Computed values

[RPBE//r2SCAN+rVV10] α-cristobalite SiO2(101) with 4.9 single silanols per nm², reaction O-AlMeCl* + H2O → O-AlMe(OH)* + HCl (co-reactant's ligand exchange; following O-H* + AlMe2Cl → O-AlMeCl* + CH4; the grafted Al is bonded to one O and one OH of the surface), 1.63 nm² cell (remark: r2SCAN+rVV10 missed its lab check on barriers; a higher saddle may lie on the way): transition-state energy above the adsorbed reactants = 1.43 eV, energy of the transition state with respect to the infinitely separated reactants = 0.61 eV, reverse activation energy (largest rise from a minimum to a saddle point) = 0.56 eV